Crystal; Space group; Case; Method; Remark; A_iso(²⁹Si) [MHz]; Anisotropic ²⁹Si hyperfine constant b (A∥ = a + 2b) [MHz]
c-silicon; -; substitutional Cu dopant, charge +1, spin 1, about C3v symmetry, nucleus: Si with 3 Si at 2.35 to 2.36 Å and 1 Cu at 2.42 Å, 2.42 Å from the atom with the most spin; DD-PBE0 on HSE06 geometries; "the ground state is unsure; rough, as it's sensitive to the k-mesh; the isotropic part lacks core polarization"; -3.77; -1.61
4H-silicon carbide; P63mc; N substitutional on C next to a Si-site vacancy, 4H polytype, charge -1, spin 1, on the hexagonal site of C and the quasi-cubic site of Si, about Cs symmetry, nucleus: Si with 4 C at 1.82 to 1.92 Å, 3.67 Å from the atom with the most spin; PBEsol on HSE06 geometries; the isotropic part lacks core polarization; 8.67; 0.04